DFT results

beta-GaN, temperature: 400 by Boltzmann equation in r2SCAN → mean lattice thermal conductivity at 400 K by the Boltzmann equation in r2SCAN 162.37 W/(m K), lattice thermal conductivity in its worst direction at 400 K by the Boltzmann equation in r2SCAN 162.37 W/(m K), ratio of the best direction's lattice thermal conductivity to the worst's at 400 K by the Boltzmann equation in r2SCAN 1.00, mean width of the phonons, as a share of their frequency, at 400 K by the Boltzmann equation in r2SCAN 0.20 %, share of the lattice thermal conductivity that is tunnelling between modes at 400 K by the Boltzmann equation in r2SCAN 1.00 %
tetragonal Ba5SrTe2O12 (I4_1/a), temperature: 400 by Boltzmann equation in r2SCAN+rVV10 → mean lattice thermal conductivity at 400 K by the Boltzmann equation in r2SCAN 0.66 W/(m K), lattice thermal conductivity in its worst direction at 400 K by the Boltzmann equation in r2SCAN 0.59 W/(m K), ratio of the best direction's lattice thermal conductivity to the worst's at 400 K by the Boltzmann equation in r2SCAN 1.17, mean width of the phonons, as a share of their frequency, at 400 K by the Boltzmann equation in r2SCAN 6.49 %, share of the lattice thermal conductivity that is tunnelling between modes at 400 K by the Boltzmann equation in r2SCAN 72.50 %